Simulation summary

1. barium titanate in Amm2, orthorhombic, chlorine at the oxygen position (Cl_{O}), site 4e at 0.5 0.24 0.27: r2SCAN with HSE06 band edges (remark: further charges may be stable; By its imaginary polar vibration the perfect crystal would distort at 0 K, and these numbers are for the undistorted form) (1+/0) level's depth below the conduction band minimum 0.27 eV
2. CaMg14Cu in Amm2, orthorhombic: r²SCAN ⟨q_Bader⟩(Mg) 0.14 e
3. Sc2IrCu in P4/mmm, tetragonal: r²SCAN Ir quadrupolar coupling constant C_Q (absolute value) 62.0 MHz, position of the highest-frequency peak in the iridium NQR spectrum 31.0 MHz
4. AlAsS3 in C2/m, monoclinic: HSE06 + spin-orbit coupling thermoelectric power of the undoped crystal at 900 K -672 uV/K
5. MnCoSi in P-62m: r2SCAN + spin-orbit coupling MAE density -0.14 MJ/m³, magnetic anisotropy ΔE -0.015 meV per magnetic atom
6. Sr2PdPtGa4 in Amm2, orthorhombic: r²SCAN electric field gradient V_zz at Pt 19.1 ×10²¹ V/m², Pt quadrupolar asymmetry parameter η_Q 0.50
7. I4/mmm Bi2O2Te (103)/F-43m InP (110) heterojunction: r2SCAN+rVV10 with HSE06 band edges conduction-band offset (Bi2O2Te minus InP) -0.89 eV
8. Au2AgIn in Pmmn, orthorhombic, Mössbauer signal from 197Au nuclei: r²SCAN nuclear quadrupole splitting of Au 0.15 mm/s, electric field gradient V_zz at Au 1.32 ×10²¹ V/m², Au quadrupolar asymmetry parameter η_Q 0.54
9. K4RhIr3S8 in R-3m, rhombohedral: r²SCAN electric field gradient V_zz at Ir 10.0 ×10²¹ V/m², Ir quadrupolar asymmetry parameter η_Q 0.18, Ir quadrupolar coupling constant C_Q (absolute value) 198 MHz, position of the highest-frequency peak in the iridium NQR spectrum 99.5 MHz
10. I4/mmm Bi2O2Se (112)/P63/mmc WSe2 (0001) heterojunction: r2SCAN+rVV10 with HSE06 band edges conduction-band offset (Bi2O2Se minus WSe2) -0.71 eV
11. TmPt2 in Fd-3m: r²SCAN electric field gradient V_zz at Pt -25.2 ×10²¹ V/m², Pt quadrupolar asymmetry parameter η_Q 0.00
12. Sc5Ru4Pt in P4/mmm, tetragonal: r²SCAN electric field gradient V_zz at Pt -14.3 ×10²¹ V/m², Pt quadrupolar asymmetry parameter η_Q 0.00
13. VRu2Ir in Ama2, orthorhombic: r²SCAN Ir quadrupolar coupling constant C_Q (absolute value) 44.9 MHz, position of the highest-frequency peak in the iridium NQR spectrum 24.7 MHz
14. Aem2 Ta3S2(010) on P-43m Cu3NbS4(110): r2SCAN+rVV10 (remark: this method failed a lab check: work of separation) work of separation (WoS) 0.47 J/m2
15. Mn2N in Cmcm: r²SCAN ⟨q_Bader⟩(Mn) 0.75 e, ⟨q_Bader⟩(N) -1.50 e
16. Y6FeTe2 in P-62m, hexagonal: r2SCAN + spin-orbit coupling Fe orbital moment for magnetization along the c axis 0.049 μB
17. Ba6Sr8Ir in R-3, rhombohedral: r²SCAN electric field gradient V_zz at Ba 2.28 ×10²¹ V/m², Ba quadrupolar coupling constant C_Q (absolute value) 13.0 MHz, position of the highest-frequency peak in the barium NQR spectrum 7.25 MHz, electric field gradient V_zz at Ir 0.93 ×10²¹ V/m², Ir quadrupolar asymmetry parameter η_Q 0.00
18. Sr2FeSnO6 in Fm-3m, cubic: r²SCAN Curie temperature T_C 348 K, spin-wave stiffness constant D 261 meV Å², exchange constant A 3.4 pJ/m
19. Cu3Au8Al2 in Cmmm, orthorhombic: r²SCAN Al quadrupolar asymmetry parameter η_Q 0.28
20. MoCoNi4 in C2/m: r2SCAN + spin-orbit coupling MAE density 0.88 MJ/m³, magnetic anisotropy ΔE 0.37 meV per magnetic atom, anisotropy field 3.9 T, magnetic hardness parameter κ 1.87, theoretical (BH)_max 63 kJ/m³
21. EuPuF6 in Fm-3m, cubic: HSE06 calculated direct band gap 0.18 eV
22. A-site-ordered perovskite YCu3Mn4O12: r²SCAN Curie temperature T_C 304 K, mean-field critical temperature 345 K, Weiss constant θ 345 K, total magnon bandwidth W_mag 89 meV, spin-wave stiffness constant D 337 meV Å², exchange constant A 7.1 pJ/m [expt.: Curie temperature 394 K (CaCu3Mn4O12 type)]
23. a-In0.1429Ga0.1429Zn0.1429O0.5714, molybdenum at the indium position (Mo_{In}): HSE06 (remark: this method failed its lab check; a learned potential made the glass) standard deviation of the (+3/+2) trap level above E_V among sites 0.52 eV
24. CuMg2InSe4 in Cm, monoclinic: GW (G0W0@HSE06) calculated direct band gap 1.49 eV, calculated E_g (with SOC) 1.48 eV, calculated smallest same-k valence-to-conduction gap with SOC 1.48 eV